First-principles data

Task: estimate the r2SCAN+rVV10 result for WSeTe [No. 59].
Answer: formation enthalpy -0.33 eV per atom

Task: estimate the GAM result for the neutral V_Ba defect (site 2 of 2) in Ba₃MgFe₂O₉ [No. 164] (30-site supercell, all Δμ = 0 relative to the elemental phases) (remark: doubtful: it includes the strain energy of another functional's geometry).
Answer: formation energy E_f 7.32 eV

Task: estimate the r²SCAN result for the (100) surface of SrAg₂Zn₂ [No. 129] (slab thickness = 4.5 Å) (remark: doubtful).
Answer: vacuum work function 3.43 eV

Q: What does GGA-PBEsol give for the (100) surface of La₅NS₄ [No. 166] (slab thickness = 13.6 Å)?
A: The surface energy per unit area is 1.31 J m-2.

Q: What does r2SCAN+D3(BJ) give for ZrSi₃S₈ [No. 164]?
A: The cell volume per atom is 19.4 A^3/atom.

Q: What does HISS give for the Mn_Si defect in β-zirconium monosilicide (1 out of 12)?
A: The electronic DOS in a window of about ±0.4 eV centered on the Fermi energy is 0.273 states/eV per atom, the DOS spin polarization near EF is 4.95 %, the net μ_spin per cell is 4.469 μB and the maximum atom-resolved spin moment is 4.160 μB.

Q: What does r²SCAN give for the (101̄0) surface of Y₃RuAl₃Sn₂ [No. 189] (slab thickness = 6.2 Å)?
A: The surface energy per unit area is 1.17 J m-2.

Q: What does GGA-PBEsol give for Rh2AgAuP4O16 [C2/m]?
A: The electronic DOS in a window of about ±0.4 eV centered on the Fermi energy is 0.475 states/eV per atom and the maximum atom-resolved spin moment is 0.027 μB.

Task: estimate the GGA-PBEsol result for Ti₅Hf₂C₂N₅ [No. 2].
Answer: electronic DOS in a window of about ±0.4 eV centered on the Fermi energy 0.324 states/eV per atom

Task: estimate the GGA-PBEsol result for CoPt₅ [No. 189].
Answer: bulk modulus B 269 GPa

Task: estimate the r²SCAN result for the (100) surface of LaCo₂Ga₅ [No. 71] (slab thickness = 9.9 Å).
Answer: vacuum work function 4.31 eV

Q: What does v2-sregTM give for MoAl₅ [No. 155]?
A: The electronic DOS in a window of about ±0.4 eV centered on the Fermi energy is 0.262 states/eV per atom.

Task: estimate the r2SCAN+D3(BJ) result for a sheet of ZrNbTe₄ [No. 12] (1-layer slab).
Answer: cleavage energy Ecl 0.44 J m-2

Q: What does HSEsol give for a sheet of NbMoS2Se2?
A: The electronic DOS in a window of about ±0.4 eV centered on the Fermi energy is 0.352 states/eV per atom.

Task: estimate the HISS result for the (110) surface of FeCoAl2 [Fm-3m] (4.0 Å film).
Answer: electronic DOS in a window of about ±0.2 eV centered on the Fermi energy 0.216 states/eV per atom, DOS spin polarization near EF 28.02 % and maximum atom-resolved spin moment 2.835 μB

Task: estimate the MEAM (force field) result for Co₃NiAl₃ [No. 160] (remark: doubtful: it relaxed to a cell whose proportions differ from the given one's by over 8%).
Answer: bulk modulus B 151 GPa

Task: estimate the r²SCAN result for FeCoPt [No. 187].
Answer: electronic DOS in a window of about ±0.2 eV centered on the Fermi energy 0.462 states/eV per atom, mean Fermi speed 4.860 10⁵ m/s, DOS spin polarization near EF -46.75 % and maximum atom-resolved spin moment 3.018 μB

Q: What does optPBE-vdW give for a sheet of HfZrS₄ [No. 12] (2 monolayers)?
A: The computed VBM–CBM gap is 1.19 eV.

Q: What does r²SCAN give for Y₂Au₂Pb [No. 136]?
A: The electronic DOS in a window of about ±0.4 eV centered on the Fermi energy is 0.445 states/eV per atom.

Q: What does TASK give for SnGe₇ [No. 146]?
A: The electronic DOS in a window of about ±0.4 eV centered on the Fermi energy is 0.171 states/eV per atom.

Q: What does MS-B86bl give for Ag₂ZnF₅ [No. 63]?
A: The electronic DOS in a window of about ±0.4 eV centered on the Fermi energy is 0.452 states/eV per atom.

Task: estimate the HISS result for Fe₅Ag₂Pt₂Ni [No. 25].
Answer: computed VBM–CBM gap 0.00 eV

Task: estimate the rev-vdW-DF2 result for In₃Se₄ [No. 166].
Answer: electronic DOS in a window of about ±0.4 eV centered on the Fermi energy 0.182 states/eV per atom

Q: What does DFT-LDA give for the (311) surface of fluorite-type PtSn₂ [No. 225] (slab thickness = 5.8 Å)?
A: The electronic DOS in a window of about ±0.2 eV centered on the Fermi energy is 0.438 states/eV per atom.